First-principles data

## Fe-Al compound Fe$_7$Al (I4/mmm), (001) facet
RPBE results
remark: on the Fe side of (001), next to Fe
DFT-RPBE N$_2$ dissociation barrier starting from the gas-phase molecule: 1.01 eV
dissociation barrier of adsorbed N$_2$ (RPBE): 1.23 eV
E$_{TS}$ for N$_2$ dissociation in RPBE: 1.006 eV
RPBE energy of N$_2$ fragments coadsorbed on neighboring sites: -1.50 eV

## Pt-Cu-Al compound Pt$_6$Cu$_2$Al (P4$_2$/mnm)
DFT (r2SCAN) results
magnetic moment: 0.00 μ_B/atom